## monoclinic CSi11 (C2, #5)
GFN1-xTB (tight binding) results
harmonic average of the effective mass of holes over crystal directions: 0.377 m_e

## InGaAlN3 (P21), (001) surface, 14.7 Å film
PBE+D3 results
ionization potential (IP): 6.03 eV

## trigonal GeSe2 (P-3m1, #164)
rev-vdW-DF2 results
calculated bandgap: 0.00 eV
experiment: GeSe2 (amorphous, glass): optical gap = 2.24 eV (approximate)

## orthorhombic Fe2CoCu (Pmmm, #47), (110) face, 4.2 Å film
DFT-PBEsol results
workfunction: 4.76 eV